Crystal, Case, Method, ⁶⁷Zn quadrupolar coupling constant CQ [MHz], ∫(ρ↑ − ρ↓) dV over the atom's Voronoi cell [electrons]
ZnO, "K atom occupying a Zn lattice site, charge 0, spin 1/2, about Cs symmetry, nucleus: Zn with 4 O at 1.95 to 1.98 Å, 3.32 Å from the atom with the most spin", r²SCAN on HSE06 geometries, -2.18, 0.002